DFT results

With r²SCAN, we obtain for an O atom (bonded to 2 In and 1 Ga; 3.90 Å from the defect) (the lower in shift of 2 such) at interstitial H (charge -1; as H on metal; nearest metals Ga at 1.5 Å, In at 3.0 Å, Ga at 3.2 Å, Ga at 3.4 Å and Ga at 3.5 Å) in reduced-density amorphous InGaZnO4 (ρ = 4.75 g cm⁻³) (remark: not checked against measurements; a learned potential made the glass; usually not the lowest form at this charge; without the cell's charged background, about 0.2 eV higher per unit of positive charge; with the core hole its sign may differ) an initial-state oxygen 1s core-electron binding energy minus its mean value in the film without defects of -0.53 eV and an O 1s binding energy shift without final-state effects, relative to the same atom in the absence of the defect of -0.05 eV.